SnSi5 [Pm, No. 6] was studied in MACE-MPA-0 (machine-learned potential), where its Hill shear modulus equals 37.05 GPa, its isotropic Young's modulus in the Voigt–Reuss–Hill (VRH) scheme equals 96.12 GPa and its largest normal-mode wavenumber at the simulation cell's Brillouin-zone center equals 419.3 cm^-1.

Within SevenNet-l3i5+D3(BJ) (machine-learned potential), RbAlHf2SO5 [Pmmm, No. 47] is found to have a Hill shear modulus of 69.18 GPa, an isotropic Young's modulus in the Voigt–Reuss–Hill (VRH) scheme of 176.6 GPa, a largest normal-mode wavenumber at the simulation cell's Brillouin-zone center of 782.6 cm^-1, an isotropic Poisson ratio (VRH) of 0.276, an aggregate compressional wave velocity VP of 6.139 km s⁻¹ and a polycrystalline transverse sound velocity of 3.414 km s⁻¹.

Within MACE-MPA-0 (machine-learned potential), TiTaAl4 [Amm2, No. 38] is found to have a Hill shear modulus of 77.42 GPa and an isotropic Young's modulus in the Voigt–Reuss–Hill (VRH) scheme of 197.1 GPa.

rock-salt InTe was studied in PET-MAD-S 1.6 (machine-learned potential), where its Hill shear modulus equals 14.83 GPa, its isotropic Young's modulus in the Voigt–Reuss–Hill (VRH) scheme equals 39.64 GPa, its single-crystal elastic constant C11 equals 72.26 GPa, its single-crystal elastic constant C12 equals 24.43 GPa, its single-crystal elastic constant C44 equals 10.66 GPa and its isotropic Poisson ratio (VRH) equals 0.336.

HfZrTi2S8 [P2, No. 3] was studied in GFN1-xTB (tight binding), where its Hill shear modulus equals 38.40 GPa, its isotropic Young's modulus in the Voigt–Reuss–Hill (VRH) scheme equals 98.14 GPa and its largest normal-mode wavenumber at the simulation cell's Brillouin-zone center equals 371.3 cm^-1.

CuAu-ordered InGaSb2 was studied in DFT-LDA (remark: doubtful), where its Hill shear modulus equals 20.06 GPa, its isotropic Young's modulus in the Voigt–Reuss–Hill (VRH) scheme equals 53.13 GPa, its isotropic Poisson ratio (VRH) equals 0.324, its aggregate compressional wave velocity VP equals 3.651 km s⁻¹, its polycrystalline transverse sound velocity equals 1.862 km s⁻¹ and its elastic Debye temperature θD equals 198.3 K.

Within MACE-MPA-0 (machine-learned potential), IrNi2Cu2Al5 [Cm, No. 8] is found to have a Hill shear modulus of 69.52 GPa, an isotropic Young's modulus in the Voigt–Reuss–Hill (VRH) scheme of 176.3 GPa, an isotropic Poisson ratio (VRH) of 0.268, an aggregate compressional wave velocity VP of 5.696 km s⁻¹, a polycrystalline transverse sound velocity of 3.207 km s⁻¹ and an elastic Debye temperature θD of 440.3 K.

Within DFT (PBEsol), Mg4SnGeSi2N8 [P1, No. 1] is found to have a Hill shear modulus of 84.88 GPa, an isotropic Young's modulus in the Voigt–Reuss–Hill (VRH) scheme of 215.7 GPa, a largest normal-mode wavenumber at the simulation cell's Brillouin-zone center of 872.6 cm^-1, a formation energy referenced to the P21 phases of Mg2GeSiN4 and Mg2SnSiN4 of 4.992 meV atom⁻¹, an isotropic Poisson ratio (VRH) of 0.271 and an aggregate compressional wave velocity VP of 8.156 km s⁻¹.

Hf3Zr [P-6m2] was studied in PET-OMat-S (machine-learned potential), where its Hill shear modulus equals 52.60 GPa, its isotropic Young's modulus in the Voigt–Reuss–Hill (VRH) scheme equals 134.6 GPa, its single-crystal elastic constant C11 equals 171.9 GPa, its single-crystal elastic constant C12 equals 60.66 GPa, its single-crystal elastic constant C13 equals 63.82 GPa and its single-crystal elastic constant C33 equals 197.6 GPa.

Within PET-OMAD-S (machine-learned potential), Li2CdSnGe2 [R3m, No. 160] is found to have a Hill shear modulus of 21.17 GPa, an isotropic Young's modulus in the Voigt–Reuss–Hill (VRH) scheme of 54.82 GPa, a single-crystal elastic constant C11 of 76.95 GPa, a single-crystal elastic constant C12 of 33.76 GPa, a single-crystal elastic constant C13 of 26.81 GPa and a single-crystal elastic constant C33 of 72.58 GPa.

Sn3Ge3N8 [P-6, No. 174] was studied in SevenNet-l3i5 (machine-learned potential), where its Hill shear modulus equals 51.56 GPa, its isotropic Young's modulus in the Voigt–Reuss–Hill (VRH) scheme equals 134.4 GPa, its single-crystal elastic constant C11 equals 180.5 GPa, its single-crystal elastic constant C12 equals 91.62 GPa, its single-crystal elastic constant C13 equals 57.20 GPa and its single-crystal elastic constant C33 equals 256.1 GPa.

Pt4SiGe3 [Pm] was studied in PET-OMat-S (machine-learned potential), where its Hill shear modulus equals 44.67 GPa, its isotropic Young's modulus in the Voigt–Reuss–Hill (VRH) scheme equals 121.8 GPa, its largest normal-mode wavenumber at the simulation cell's Brillouin-zone center equals 359.0 cm^-1, its formation energy referenced to the Pnma phases of PtSi and PtGe equals 3.406 meV atom⁻¹, its isotropic Poisson ratio (VRH) equals 0.364 and its aggregate compressional wave velocity VP equals 4.014 km s⁻¹.

Within GFN1-xTB (tight binding), In7AlN8 [P-42m, No. 111] is found to have a Hill shear modulus of 32.74 GPa, an isotropic Young's modulus in the Voigt–Reuss–Hill (VRH) scheme of 86.27 GPa, a single-crystal elastic constant C11 of 112.5 GPa, a single-crystal elastic constant C12 of 61.70 GPa, a single-crystal elastic constant C13 of 62.19 GPa and a single-crystal elastic constant C33 of 112.0 GPa.

Within Stillinger-Weber (force field), ZnCd7S4Se3Te [Pm, No. 6] is found to have a Hill shear modulus of 34.48 GPa, an isotropic Young's modulus in the Voigt–Reuss–Hill (VRH) scheme of 86.46 GPa, a largest normal-mode wavenumber at the simulation cell's Brillouin-zone center of 407.8 cm^-1 and a formation energy referenced to the Pm phases of Cd8S4Se3Te and Zn8S4Se3Te of -5.930 meV atom⁻¹.

LaLuAl2O6 [R3, No. 146] was studied in SevenNet-l3i5 (machine-learned potential), where its Hill shear modulus equals 95.85 GPa, its isotropic Young's modulus in the Voigt–Reuss–Hill (VRH) scheme equals 240.6 GPa, its largest normal-mode wavenumber at the simulation cell's Brillouin-zone center equals 712.9 cm^-1, its formation energy referenced to the R3c phases of LuAlO3 and LaAlO3 equals 25.59 meV atom⁻¹, its isotropic Poisson ratio (VRH) equals 0.255 and its aggregate compressional wave velocity VP equals 6.390 km s⁻¹.

GeBiSbSe4 [R3m, No. 160] was studied in DFT-LDA, where its Hill shear modulus equals 31.04 GPa, its isotropic Young's modulus in the Voigt–Reuss–Hill (VRH) scheme equals 76.63 GPa, its single-crystal elastic constant C11 equals 101.9 GPa, its single-crystal elastic constant C12 equals 28.23 GPa and its single-crystal elastic constant C13 equals 30.53 GPa.

Within MACE-MPA-0 (machine-learned potential), InGa2Bi3 [P3m1, No. 156] is found to have a Hill shear modulus of 13.10 GPa, an isotropic Young's modulus in the Voigt–Reuss–Hill (VRH) scheme of 35.11 GPa, a single-crystal elastic constant C11 of 56.78 GPa, a single-crystal elastic constant C12 of 26.94 GPa, a single-crystal elastic constant C13 of 24.17 GPa and a single-crystal elastic constant C33 of 65.02 GPa.

Within MACE-MPA-0+D3(BJ) (machine-learned potential), AlInGa4Sb6 [Cm, No. 8] is found to have a Hill shear modulus of 24.01 GPa, an isotropic Young's modulus in the Voigt–Reuss–Hill (VRH) scheme of 62.64 GPa, a largest normal-mode wavenumber at the simulation cell's Brillouin-zone center of 299.5 cm^-1 and a formation energy referenced to the Imm2 phases of InGa2Sb3 and AlGa2Sb3 of 2.231 meV atom⁻¹.

Within PET-OMat-S (machine-learned potential), Hf3ZrNb2C3N3 [Pm, No. 6] is found to have a Hill shear modulus of 150.4 GPa, an isotropic Young's modulus in the Voigt–Reuss–Hill (VRH) scheme of 375.2 GPa, a largest normal-mode wavenumber at the simulation cell's Brillouin-zone center of 635.6 cm^-1 and a formation energy referenced to the Pm phases of Hf4Nb2C3N3 and Zr4Nb2C3N3 of -0.382 meV atom⁻¹.

Within PET-OMAD-S (machine-learned potential), Li2GeWO6 [R-3, No. 148] is found to have a Hill shear modulus of 102.4 GPa, an isotropic Young's modulus in the Voigt–Reuss–Hill (VRH) scheme of 253.0 GPa, a single-crystal elastic constant C11 of 272.9 GPa, a single-crystal elastic constant C12 of 53.18 GPa, a single-crystal elastic constant C13 of 127.2 GPa and a single-crystal elastic constant C33 of 301.6 GPa.

Within SevenNet-0 (machine-learned potential), InScAlGaO6 [R3, No. 146] is found to have a Hill shear modulus of 73.98 GPa, an isotropic Young's modulus in the Voigt–Reuss–Hill (VRH) scheme of 195.7 GPa, a single-crystal elastic constant C11 of 304.5 GPa, a single-crystal elastic constant C12 of 149.9 GPa, a single-crystal elastic constant C13 of 117.9 GPa and a single-crystal elastic constant C33 of 279.3 GPa.

Within PET-OMat-S+D3(BJ) (machine-learned potential), CuAu-I AlGaAs2 is found to have a Hill shear modulus of 39.89 GPa, an isotropic Young's modulus in the Voigt–Reuss–Hill (VRH) scheme of 100.6 GPa, a formation energy referenced to the F-43m phases of AlAs and GaAs of 0.757 meV atom⁻¹, an isotropic Poisson ratio (VRH) of 0.261, an aggregate compressional wave velocity VP of 5.245 km s⁻¹ and a polycrystalline transverse sound velocity of 2.985 km s⁻¹.

Al3In3SbAs4P [Cm, No. 8] was studied in r2SCAN meta-GGA, where its Hill shear modulus equals 34.76 GPa, its isotropic Young's modulus in the Voigt–Reuss–Hill (VRH) scheme equals 88.46 GPa, its largest normal-mode wavenumber at the simulation cell's Brillouin-zone center equals 403.0 cm^-1, its formation energy referenced to the Cm phases of In6SbAs4P and Al6SbAs4P equals 1.898 meV atom⁻¹, its isotropic Poisson ratio (VRH) equals 0.272 and its Vickers hardness (empirical model) equals 5.249 GPa.

LuInScAlO6 [R3, No. 146] was studied in DFT (PBEsol), where its Hill shear modulus equals 75.86 GPa, its isotropic Young's modulus in the Voigt–Reuss–Hill (VRH) scheme equals 199.0 GPa, its single-crystal elastic constant C11 equals 316.6 GPa, its single-crystal elastic constant C12 equals 163.3 GPa, its single-crystal elastic constant C13 equals 111.3 GPa and its single-crystal elastic constant C33 equals 222.4 GPa.

PdNi4 [R-3m, No. 166] was studied in MEAM (force field), where its Hill shear modulus equals 78.53 GPa, its isotropic Young's modulus in the Voigt–Reuss–Hill (VRH) scheme equals 206.7 GPa, its single-crystal elastic constant C11 equals 320.6 GPa, its single-crystal elastic constant C12 equals 137.6 GPa, its single-crystal elastic constant C13 equals 111.9 GPa and its single-crystal elastic constant C33 equals 323.0 GPa.

MgCd2ZnS4 [Amm2, No. 38] was studied in MACE-MPA-0 (machine-learned potential), where its Hill shear modulus equals 16.14 GPa, its isotropic Young's modulus in the Voigt–Reuss–Hill (VRH) scheme equals 43.70 GPa, its largest normal-mode wavenumber at the simulation cell's Brillouin-zone center equals 333.9 cm^-1, its isotropic Poisson ratio (VRH) equals 0.354, its aggregate compressional wave velocity VP equals 4.421 km s⁻¹ and its polycrystalline transverse sound velocity equals 2.104 km s⁻¹.

K2AgInCl6 [Fm-3m, No. 225] was studied in PET-OMAD-S (machine-learned potential), where its Hill shear modulus equals 9.56 GPa, its isotropic Young's modulus in the Voigt–Reuss–Hill (VRH) scheme equals 26.07 GPa, its single-crystal elastic constant C11 equals 52.93 GPa, its single-crystal elastic constant C12 equals 21.23 GPa, its single-crystal elastic constant C44 equals 6.73 GPa and its isotropic Poisson ratio (VRH) equals 0.363.

Within PET-OMAD-S (machine-learned potential), CdHg3Te4 [P-43m, No. 215] is found to have a Hill shear modulus of 9.73 GPa, an isotropic Young's modulus in the Voigt–Reuss–Hill (VRH) scheme of 26.91 GPa, a formation energy referenced to the F-43m phases of HgTe and CdTe of 2.741 meV atom⁻¹, an isotropic Poisson ratio (VRH) of 0.382, an aggregate compressional wave velocity VP of 2.635 km s⁻¹ and a polycrystalline transverse sound velocity of 1.150 km s⁻¹.

Within PET-OMat-S (machine-learned potential), Nb2AsP [Imm2, No. 44] is found to have a Hill shear modulus of 95.45 GPa and an isotropic Young's modulus in the Voigt–Reuss–Hill (VRH) scheme of 241.6 GPa.

Ca4Li5Al3 [P2/m, No. 10] was studied in SevenNet-0 (machine-learned potential), where its Hill shear modulus equals 12.21 GPa, its isotropic Young's modulus in the Voigt–Reuss–Hill (VRH) scheme equals 31.70 GPa, its largest normal-mode wavenumber at the simulation cell's Brillouin-zone center equals 299.2 cm^-1, its formation energy referenced to the Fd-3m phases of CaAl2 and CaLi2 equals -11.76 meV atom⁻¹, its isotropic Poisson ratio (VRH) equals 0.298 and its aggregate compressional wave velocity VP equals 5.197 km s⁻¹.

Ga4Te3S [P3m1, No. 156] was studied in PET-OMat-S+D3(BJ) (machine-learned potential), where its Hill shear modulus equals 16.57 GPa, its isotropic Young's modulus in the Voigt–Reuss–Hill (VRH) scheme equals 40.70 GPa, its single-crystal elastic constant C11 equals 73.64 GPa, its single-crystal elastic constant C12 equals 19.47 GPa, its single-crystal elastic constant C13 equals 7.18 GPa and its single-crystal elastic constant C33 equals 32.10 GPa.

A15 Nb3Si was studied in DFT (PBE), where its Hill shear modulus equals 76.49 GPa, its isotropic Young's modulus in the Voigt–Reuss–Hill (VRH) scheme equals 201.1 GPa, its single-crystal elastic constant C11 equals 312.9 GPa, its single-crystal elastic constant C12 equals 114.4 GPa, its single-crystal elastic constant C44 equals 64.20 GPa and its isotropic Poisson ratio (VRH) equals 0.314.